{"formula": "near-interface C dangling bond (3 × Si back bonds) with CH3 added, SiO2 on polar 4H-SiC faces", "case": "0.9 Å into the 4H-SiC from interface 2, the C face, (000-1), of 4H-SiC against SiO2", "xc": "DFT-r2SCAN", "remark": "one site in one model; its depth differs with its charge; this method missed its lab check", "C-H bond length (charge state 0) [Å]": 1.072, "harmonic C-H stretch wavenumber (charge state 0) [cm-1]": 3282, "anharmonic C-H stretch wavenumber (charge state 0) [cm-1]": 3173, "harmonic C-D stretch wavenumber (charge state 0) [cm-1]": 2410, "anharmonic C-D stretch wavenumber (charge state 0) [cm-1]": 2351}